At the r²SCAN with the gap of HSE06, with independent particles level, rhombohedral Ra$_3$Sc$_4$O$_9$ (R-3m) shows a largest principal value of the long-wavelength refractive index n$_∞$ of 2.07 and a Wemple–DiDomenico oscillator energy of 9.2 eV.
At the r²SCAN level, orthorhombic Ba$_2$Cd$_3$Bi$_4$ (Cmce) shows a shear elastic modulus of 17 GPa and a modulus of elasticity of 44 GPa.
According to r²SCAN's bands fitted to HSE06's (without spin-orbit coupling), chalcopyrite copper aluminium diselenide (temperature: 600, bands: hse06, carriers: holes, doping: 19) has a HSE06 band gap of the band structure used of 2.28 eV.
At the r²SCAN level, orthorhombic Zr$_6$N$_2$H (Pnnm) shows a volume of 16.3 Å³ per atom.